Simulation summary

Calculations on Ni_Cd in stannite Cu2CdGeTe4 (sublattice concentration 1/4) with DFT-PBEsol yield a substitutional energy of 0.8 eV.
With DFT-r2SCAN, we obtain for Sn_Ge in Sr3GeN3 (space group R-3, #148) (sublattice concentration 1/6) a substitutional energy of 0.8 eV.
With TM, we obtain for Fe_Sn (3-fold site) in Sn3O4 (space group P21/c, #14) (sublattice concentration 1/12) (remark: doubtful: it includes the strain energy of another functional's geometry) a substitutional energy of 2.1 eV.
With DFT-r2SCAN, we obtain for Li_Cu (site 2 of 2) in Cu3AsSe4 (space group I-42m, #121) (sublattice concentration 1/12) a substitutional energy of -1.6 eV.
Calculations on Zn substituting for Ga in Mg2Rh5GaB2 (space group P4/mbm) (1 in 4) with r2SCAN+D3(BJ)-ATM yield a substitutional energy of 0.8 eV.
Calculations on Si substituting for P (site 3 of 3) in Ga3Al2P5 (space group C2) (1 in 15) with PET-MAD-S 1.6 (machine-learned potential) yield a substitutional energy of 1.9 eV.
Calculations on Ni_Li in α-Li2O (sublattice concentration 1/32) with DFT-PBEsol yield a substitutional energy of 4.2 eV.
Calculations on Pb_Bi in trirutile MgBi2O6 (sublattice concentration 1/8) with mBEEF (remark: doubtful: it includes the strain energy of another functional's geometry) yield a substitutional energy of 1.7 eV.
Calculations on In substituting for Si in Ni7Si (space group Fm-3m) (1 in 4) with rVV10 yield a substitutional energy of 1.5 eV.
Calculations on Te_Se (site 3 of 4) in Cd2ZnSSe2 (space group Pm, #6) (sublattice concentration 1/8) with DFT-PBEsol yield a substitutional energy of 0.6 eV.
With DFT-PBEsol, we obtain for N_O in GaAlO2 (space group R-3m, #166) (sublattice concentration 1/14) a substitutional energy of 4.4 eV.
With SCAN, we obtain for Te substituting for S in Mg3SSe2 (space group Cc) (1 in 6) (remark: doubtful: it includes the strain energy of another functional's geometry) a substitutional energy of 1.6 eV.